Calculated properties

freestanding HfO2 membrane with (101) faces and 6 cation layers, derived from the tetragonal P42/nmc polymorph, indexed on a 3.6 × 3.6 × 5.2 Å cell, with 2 H2O taken up on each face, doped with 2 Al for Hf and 1 O vacancy per 45 Å² cell, dopants in the outermost cation layer at the face with the lower vacuum level before doping; r2SCAN on r2SCAN+rVV10 geometries (remark: not checked against measurements; includes the doped film's leaving its phase; sensitive to the arrangement of H); change on doping in the vacuum-level step (face with the higher vacuum level before doping minus face with the lower vacuum level before doping): 1.90 eV
substrate-free ZrO2 film with a thickness of 6 cation layers, cut parallel to the (111) plane of the polar Pca21 crystal, c as the polar axis, per 1×2 cell of area 92 Å²: 2 Y replacing Zr in the innermost layers, 1 O missing, negative surface decorated with 2 H⁺ and positive surface with as many OH⁻; r2SCAN+rVV10 (remark: not checked against measurements; sensitive to the arrangement of H; its sign can depend on which middle layer the dopants took); change on doping in the vacuum-level step (polarization's positive face minus polarization's negative face): -0.35 eV
freestanding Hf0.5Zr0.5O2 membrane with (101) faces and 6 cation layers, derived from the tetragonal P42/nmc polymorph, indexed on a 3.6 × 3.6 × 5.2 Å cell, Hf and Zr in alternate planes, with 2 H2O taken up on each face, doped with 1 La for Hf and 1 interstitial H per 45 Å² cell, dopants in the second cation layer at the face with the higher vacuum level before doping; r2SCAN+rVV10 (remark: not checked against measurements; sensitive to the arrangement of H); change on doping in the vacuum-level step (face with the higher vacuum level before doping minus face with the lower vacuum level before doping): -0.35 eV
substrate-free Hf0.5Zr0.5O2 film with a thickness of 6 cation layers, cut parallel to the (100) plane of the polar Pca21 crystal, polar direction c, Hf and Zr on alternate planes, 1×2 cell, adsorbate-free, 1 Mg on the Hf sublattice with 1 O vacancy per 51 Å² cell, dopants in the innermost layers; PBEsol on r2SCAN+rVV10 geometries (remark: not checked against measurements; the doped film is only metastable; includes a rearrangement of a face; its sign can depend on which middle layer the dopants took); change on doping in the vacuum-level step (face with the higher vacuum level before doping minus face with the lower vacuum level before doping): -0.23 eV